Calculated properties

Mg4MnTaN6(132) surface (C2/m) by r²SCAN => meta-GGA (r2SCAN) adsorption energy for *Cl -1.52 eV
Fe2PtSi (F-43m) by r²SCAN => shear modulus G 66 GPa, Young's modulus 179 GPa
HfAuIn (P63mc) by r²SCAN => V/N 20.7 A^3/atom
Ca2FeTaO6 (P21/c) by r2SCAN+U => K0 177 GPa
Sr6ZrO8 (Fm-3m), copper interstitial by r2SCAN, against HSE06's band edges => donor level below the CBM 1.61 eV, depth of the defect's deepest level from the nearer band edge 1.61 eV, acceptor level above the VBM 3.69 eV
B2 ScPt (Pm-3m) by GGA-PBEsol => shear modulus G 45 GPa, Young's modulus 122 GPa
Na3MgP2O6N (C2221) by r2SCAN+rVV10 => total magnetic moment per atom 0.00 μ_B/atom
Al4Sn3Ta3S20 (P1) by r²SCAN => density ρ 4.20 g/cm^3, energy above the convex hull of competing phases 88 meV atom⁻¹, E_coh per atom 4.42 eV atom⁻¹, DOS at the Fermi level 0.28 per eV per atom
Be(HCO3)2 (beryllium hydrogen carbonate) (C2/c) by HSE06 => computed band-gap energy 8.22 eV
CsNb2O4 (Pmm2) by r²SCAN (remark: the magnetic order is undecided) => maximum atomic magnetic moment μ_max 0.09 Bohr magnetons, saturation magnetization 0.03 T, spin polarization ratio at the Fermi energy (absolute value) 36 %
Na3BaMo4O12(211) surface (Im-3) by r²SCAN => γ_surf 1.31 J m-2
Au4Bi2Sb3 (P63/mmc) by r2SCAN+D4 => total magnetic moment per atom 0.00 μ_B/atom
VO2(IO3) (P2) by the RPA on parting layers (on PBEsol's orbitals, with r2SCAN+D4's spacing and relaxation) => E_exf (RPA) 32.1 meV/Å^2
Fe2Cr4O15 (C2) by r2SCAN+U+rVV10 => density ρ 2.94 g/cm^3, energy above the convex hull of competing phases 70 meV atom⁻¹
Ba4Lu2ScHO7I2 (I4mm) by DD-r2SCANH with spin-orbit coupling => computed band-gap energy 5.41 eV
BaReO4 (Cmcm) by r²SCAN => heat of formation -2.32 eV atom⁻¹
Sc3Ag2Zn2(001) surface (Immm) by r²SCAN => electron work function 3.29 eV
HfCoP(112) surface (Pnma), spin-paired calculation by r2SCAN+rVV10 => electron work function 4.14 eV
SrMgSbBr (R-3m) by HSE06 with spin-orbit coupling where it matters, averaged at 300 K, over all directions => avg. mh* at the HSE06 level 0.50 m_0
Ba2CeN2 (R-3m) by r2SCAN+rVV10 => total magnetic moment per atom 0.00 μ_B/atom
Hf3Ge2As4(101) surface (Pnma) by r2SCAN+rVV10 => electron work function 4.33 eV
Li4V2O7 (P212121) by r²SCAN => total magnetic moment per atom 0.00 μ_B/atom
Cs2HgSnS4 (P21/c) by r2SCAN+rVV10 => energy above the convex hull of competing phases 33 meV atom⁻¹
CuGa2Si4O12 (P21) by r2SCAN+U+rVV10 => heat of formation -2.57 eV atom⁻¹